Calculated properties

## HZO (space group Pc, #7), W–Ga defect pair (WHf–GaHf), polar orthorhombic phase, Hf and Zr in alternate (001) planes, charge 0, spin 1/2, about C1 symmetry, nucleus: Zr with 7 O at 2.02 to 2.32 Å, 3.46 Å from the atom with the most spin
DD-PBE0 on HSE06 geometries results
net spin on the atom (in its Voronoi cell): 0.004 electrons

## polar orthorhombic hafnium oxide (space group Pca2₁, #29), Zr–La defect pair (ZrHf–LaHf), charge 0, spin 1/2, about C1 symmetry, nucleus: O with 1 O at 2.08 Å and 4 Hf at 2.19 to 2.32 Å, 2.08 Å from the atom with the most spin
DD-PBE0 on HSE06 geometries results
remark: a lower, rearranged state exists; the electron may be partly the host's own
isotropic ¹⁷O hyperfine coupling a: -66.8 MHz
axial ¹⁷O hyperfine coupling b (A∥ = a + 2b): -64.3 MHz
quadrupole coupling eQVzz/h of ¹⁷O: -6.25 MHz
net spin on the atom (in its Voronoi cell): 0.391 electrons

## gaseous Ti(OiPr)4, name: tetraisopropoxotitanium (TTIP)
G0W0@ωB97X-D3(BJ)//ωB97X-D3(BJ) results
remark: not checked against measurements
binding energy of occupied level 7 (counted from the highest, with levels of like energy grouped): 12.8 eV
binding energy of occupied level 8 (counted from the highest, with levels of like energy grouped): 13.3 eV
binding energy of occupied level 9 (counted from the highest, with levels of like energy grouped): 13.6 eV
binding energy of occupied level 10 (counted from the highest, with levels of like energy grouped): 13.6 eV
binding energy of occupied level 11 (counted from the highest, with levels of like energy grouped): 13.6 eV
binding energy of occupied level 12 (counted from the highest, with levels of like energy grouped): 13.9 eV

## gas-phase ligand exchange Nb(N(CH₃)₂)5 + SiH₂Cl₂ → Nb(N(CH₃)₂)4Cl + SiH₂ClN(CH₃)₂
r²SCAN-D4//ωB97X-D3(BJ) results
remark: not checked against measurements
activation enthalpy at 298 K (from separated reactants, singlet path): 21.4 kJ/mol

## elementary step SiH₃CH₃* → CH₃* + SiH₃* over the Si termination of NbSi₂(101̄2) covered by an additional 13.7 Si atoms per nm², supercell area of 1.53 nm²
RPBE//rev-vdW-DF2 results
remark: the layer has a lower arrangement that the search missed; the reactant is unbound in this method, so this means little
activation barrier from the adsorbed reactant: 1.86 eV

## P* on Co/Si-terminated CoSi₂(110), P at its most stable site, 1.2 atoms/nm²
rev-vdW-DF2 results
largest displacement of a host atom: 0.23 Å
strain energy of the host lattice: 0.21 eV

## W substituting for Al at the coincidence interface of NiAl(110) with N-terminated wurtzite AlN(000-1), most stable site, one solute atom per 0.93 nm², matched at 8:11 surface cells, rotated by 12.4°, AlN strained by 3.7% and -2.7%
DFT (r2SCAN) results
remark: an idealized interface, with no sites tried inside the AlN
shortest W-Ni distance from the solute: 2.37 Å
shortest W-Al distance from the solute: 2.82 Å
Bader charge of the W solute: 0.44 e
Voronoi volume of the W solute: 12.0 Å³

## amorphous Al2O3 with 7.2 F per nm², ligand transfer F* + Ga(NMe2)3 → NMe2* + GaF(NMe2)2, which hands NMe2 to a top Al atom (originally bonded to 2 O and 2 F), 1.11 nm² cell
r²SCAN+rVV10 results
remark: one patch of a glass that a learned potential made; the surface is metastable, as it has a lower form
length of the new N-Al bond in the product: 1.76 Å

## amorphous SiO2 with 4.1 OH per nm², band of the bend of OH bonded to Si (the higher in wavenumber of 2 such; one mode per cell) at the reacting site after the step O-H* + Si(nPr)(OMe)3 → O-Si(OMe)3* + C3H8, 1.5 nm² cell
r²SCAN+rVV10 results
remark: not checked against measurements; one small patch, and a learned potential made the glass; the product may have lower forms
infrared intensity (per cell, field normal to the surface): 28 km/mol

## Ge(100)(2×1) with 0.5 ML OH and 0.5 ML H paired on each dimer, with OH confined to one side of the row, surface O atom (bonded to 2 H; donating an H bond to Cl, donating an H bond to O; 0.4 Å below the adsorbate-free surface's top heavy atom) beside reacted HCl (split into Cl (on Ge) and H2O (with OH from the slab, with no bond to the surface)), coverage 0.78 × 10¹⁴ cm⁻²
PBEsol ΔSCF on r²SCAN+rVV10 geometries results
remark: other products may be lower
core-level O 1s binding energy (from the vacuum level of the adsorbate-free surface, calibrated to one measured line): 536.70 eV

## hydroxylated bixbyite In₂O₃(111) with 3.4 bridging OH per nm², etch step *In + *OH + HBr(g) → *In-Br + H2O(g) (HBr turning OH into H2O), cell area 1.78 nm²
r²SCAN+rVV10 results
remark: not checked against measurements; no saddle was found
activation barrier (from the start of the path): 0.00 eV

## inward migration of oxygen at the Si/Ti-terminated (0001) surface of Ti₅Si₃, weakest-bound atom of a 10.4 atoms/nm² O adlayer (5 per supercell), from its preferred adsorption site to its preferred subsurface site in the top 2.15 Å, others still adsorbed
BEEF-vdW on rescaled rev-vdW-DF2 geometries results
remark: not checked against measurements; metastable, as a structure with one of the layer's atoms under the surface lies lower; the saddle leads to a state with another adatom moved
overall barrier (without zero-point energy): 0.70 eV

## 2H-WSe2 (space group P63/mmc), N on Se's site next to N on Se's site, 2H polytype, at the measured lattice, charge 0, Cs symmetry, local vibrational mode: the 3rd highest of 8, shared by the defect's N and N
DFT-PBEsol results
harmonic wavenumber: 583 cm-1

## palladium silicide (space group P6̄2m, #189), carbon trapped by the silicon vacancy, most stable of the inequivalent Si sites, C next to 6 Pd, Si vacancy formation counted, references diamond and pure Si
RPBE on rescaled r²SCAN geometries results
remark: not checked against measurements
solution energy (without zero-point energy): 4.13 eV

## cubic yttrium oxide (space group Ia3̄, #206), Cu substituting for Y (CuY), on Y bonded to 6 O at 2.28 Å on average, magnetization 2 μB per cell at charge 0 and 1 μB per cell at charge -1, not the lowest-energy form at charge -1
DFT (r2SCAN) results
remark: from an extrapolated curve; such barriers missed their lab check, and real ones can be far lower
classical capture barrier from the configuration-coordinate curves (electron capture at charge 0): 1.52 eV

## reaction Ti(N(CH3)2)3Cp(NH)* → Ti(HN(CH3)2)(N(CH3)2)2CpN* on N/Ti-terminated TiN(100)
harmonic transition-state theory on r²SCAN+rVV10//rev-vdW-DF2 results
remark: the same calculation in rev-vdW-DF2 missed its lab check on barriers; only an estimate, as no saddle converged; further bonds break past the saddle
log10 of the forward rate constant in s⁻¹ (200 °C): 2.7
log10 of the forward rate constant in s⁻¹ (300 °C): 4.7
log10 of the forward rate constant in s⁻¹ (400 °C): 6.1
log10 of the backward rate constant in s⁻¹ (300 °C): 4.3

## hydroxylated hexagonal La₂O₃(0001) (10.0 OH/nm²), Si atom (in SiH2; bonded to 2 H, and to 2 O of the surface) of reacted SiH2Cl2 (split into SiH2 (on O) and 2 × Cl (on La)), coverage 0.83 × 10¹⁴ cm⁻²
HSE06 ΔSCF on r²SCAN+rVV10 geometries results
remark: its lab check passed, but had no case like this; one of several forms of this termination; the surface is metastable, as it has a lower form; other products may be lower; a little less sure, as it converged slowly
core-level Si 2p3/2 binding energy (from the vacuum level of the adsorbate-free surface, calibrated to one measured line): 106.33 eV

## antimony (space group R3̄m, #166), cleavage along the (0001) plane, structure type A7, atomic plane spacing at the cut: 2.37 Å
r²SCAN+rVV10 on r²SCAN geometries results
remark: not checked against measurements
relaxed work of separation (both faces together, in the 1×1 cell): 0.593 J/m²
rigid work of separation (both faces together, unrelaxed): 0.590 J/m²
peak traction (in rigid separation, estimated at r2SCAN's peak opening): 2.41 GPa

## SiO2 on Si0.75Ge0.25(001) strained to Si, Si dangling bond (backed by two Si and one Ge, a centre of the Pb family) with added S near the interface, 0.9 Å into the Si0.75Ge0.25 from interface 1
hybrid DFT (HSE06) results
remark: one site in one model; the passivant also bonds to other atoms; the defect moves or rebonds away from this site
net spin moment (charge state +1): 0.00 μB
length of the S atom's shortest bond, to Si (charge state +1): 2.082 Å
intrinsic atomic orbital (IAO) charge of the S atom (charge state +1): -0.31 e

## gas-phase GeH₄ activation by RhCl₃ through oxidative addition to yield RhH(GeH₃)Cl₃
ωB97X-D3(BJ) results
Ge-H distance (reacting bond in the second reactant): 1.53 Å
Ge-H Mayer bond order (reacting bond in the second reactant): 0.96
Hirshfeld charge on the Ge in the second reactant: 0.24 e

## sinoite (disilicon dinitride oxide), Sc substituting for Si (ScSi), total magnetization (μB): 1 for q = 0, 0 for q = -1
hybrid DFT (HSE06) results
remark: from an extrapolated curve; such values missed their lab check
relaxation energy (charge 0, from the geometry of charge -1): 0.79 eV
Huang Rhys factor (charge 0, from the geometry of charge -1): 17

## non-crystalline In-Zn oxide of metal composition In:Zn = 1:1, O atom (bonded to 1 In and 3 Zn at 1.99 to 2.10 Å), defect-free, melt-quenched sample 7
DFT (r2SCAN) results
remark: such values missed their lab check; a learned potential made the glass; the sign means little, as η is near 1
quadrupole coupling C_Q of ¹⁷O: 2.79 MHz
field-gradient asymmetry η: 0.94

## bare amorphous InGaZnO₄, recoil ejection of Ga from the surface, single trajectory, Ga bonded to 4 O atoms of the slab and 1.28 Å lower than the highest atom, given 14.85 eV of kinetic energy along the outward normal, 1.16 nm² supercell, T = 0 K
r²SCAN molecular dynamics results
remark: a learned potential made the glass
greatest force pulling the Ga back: 4.81 eV/Å
rise of the Ga at the greatest force: 1.15 Å
angle of its flight from the normal (as the Ga comes clear): 14 degrees
kinetic energy of its lateral motion (as the Ga comes clear): 0.11 eV
kinetic energy of the slab (as the Ga comes clear): 1.44 eV
largest displacement in the slab (as the Ga comes clear): 1.10 Å

## clean rutile TiO₂(110) slab, ordered monolayer of the phosphonic acid C11H26NO3P (R-PO(OH)2 → RPO3H* + H*, R = 11-aminoundecyl, H* on a surface anion), 2.61 molecules/nm², 1 per cell
BEEF-vdW on rev-vdW-DF2 geometries results
remark: not checked against measurements; sensitive to the slab's thickness
reaction energy per molecule (from the uncoated surface and the gas, negative if favourable): -2.71 eV

## polar orthorhombic (Pca21) ZrO2 with La on 3.12% of the cation sites and Cl on 1.56% of the anion sites, stress-free, one quasi-random Zr31LaO63Cl cell, uniform polarization reversal with oxygen crossing the cation planes, through Pbcm
DFT-PBEsol results
remark: the same calculation in r2SCAN+rVV10 missed its lab check; real films switch at far lower fields
intrinsic coercive field from the path's steepest slope (forward): 14.5 MV/cm
intrinsic coercive field from the path's steepest slope (backward): 13.5 MV/cm

## the gas-phase protolysis Ta(CH3)3Cl2 + CH3OH → Ta(CH3O)(CH3)3Cl + HCl
transition-state theory with Eckart tunneling on ωB97M-V//ωB97X-D3(BJ) results
remark: this method missed its lab check on rates
log10 of the reaction probability per collision (100 °C, high-pressure limit): -7.6
log10 of the reaction probability per collision (200 °C, high-pressure limit): -7.0
log10 of the reaction probability per collision (300 °C, high-pressure limit): -6.6
log10 of the reaction probability per collision (400 °C, high-pressure limit): -6.2

## reaction RuCp2* → Ru(Cp)* + (Cp)* on Al-terminated RuAl(100) precovered with 22.3 Ru per nm², supercell area of 1.61 nm²
harmonic transition-state theory on RPBE//rev-vdW-DF2 results
remark: the program warned about an electronic state; the search may have missed a lower arrangement of the layer; may be too fast, as any rise to the separated fragments isn't counted
log10 of the reaction probability per collision from the gas (300 °C): 0.0

## Ga₂O₃ with an amorphous structure, O atom (bonded to 2 Ga at 1.77 to 1.79 Å), defect-free, melt-quenched sample 8
HSE06 on r²SCAN geometries results
remark: such values missed their lab check; a learned potential made the glass
quadrupole coupling C_Q of ¹⁷O: -5.95 MHz

## thermal ALD of Ir on Ir(100) using Ir(acac)3 and H₂, doses: 10 Pa for 2 s then 100 Pa for 10 s, with 5 s purges, acac: acetylacetonate
a mean-field microkinetic model on optB88-vdW//rev-vdW-DF2 (worse than guessing on published processes) results
remark: this model missed its lab check; the model has no sink for the precursor's carbon, so any that stays limits growth; saturation is unsure, as dense layers rebuild the surface; no growth of Ir; that may be false, as this functional puts deposition too far uphill
net Ir growth per cycle (100 °C): 0.00 atoms/nm²
net Ir growth per cycle (200 °C): 0.049 atoms/nm²

## nickel monosilicide (space group Pnma, #62), H-O pair, with H interstitial and O substituting off-center for Ni,, MnP-type, 96 sites, 2.32 Å separation, no host atom shared as a neighbour, H surrounded by 2 Ni and 1 Si, O by 3 Si
PBEsol on rescaled r²SCAN geometries results
remark: not checked against measurements; may include binding to the vacancy beside O
binding energy (positive if they attract): 0.297 eV

## molybdenum monocarbide (space group P6̄m2, #187), Rh substituting for Mo (RhMo), Δμi ≤ 0 and vacancy E_f ≥ 0 as the only bounds on the rich limits, no limits from other compounds
DFT (r2SCAN) results
remark: not checked against measurements
solution energy (Mo-rich, Rh from bulk Rh): 1.81 eV
solution energy (C-rich, Rh from bulk Rh): 1.39 eV

## amorphous In-Zn oxide (In:Zn = 1:2), O atom (bonded to 2 In and 2 Zn; 3.24 Å from the defect) at an O vacancy holding one H (charge +1; as H on metal; the missing O was bonded to 4 Zn; nearest metals Zn at 1.9 Å, Zn at 1.9 Å, Zn at 2.0 Å, Zn at 2.5 Å and Zn at 3.5 Å)
HSE06 on r²SCAN geometries results
remark: such values missed their lab check; a learned potential made the glass; the sign means little, as η is near 1
quadrupole coupling C_Q of ¹⁷O: 1.82 MHz